First-principles data

Formula & Space group & Method & Free path beyond which half of the heat is carried at 300 K by the Boltzmann equation in r2SCAN+U [nm] & Share of the heat-carrying phonons' scattering that is by four-phonon collisions at 300 K by the Boltzmann equation in r2SCAN+U [%] \\
\hline
Ba$_3$Mn$_2$O$_8$ & R-3m, No. 166 & r2SCAN+U & 2.4 & 35.0 \\